DFT results

PBEsol predicts that the band of the O-H stretch of weakly hydrogen-bonded OH bonded to Si (the higher in wavenumber of 2 such; 2 modes per cell) at the reacting site before the step O-H* + SiH2I2 → O-SiH2I* + HI on (101) surface of α-cristobalite SiO2 with 4.9 Q³ silanols/nm² (1.6 nm² supercell) (remark: not checked against measurements; rough, from few k-points) has an IR intensity per cell summed over both in-plane directions of 790 km/mol.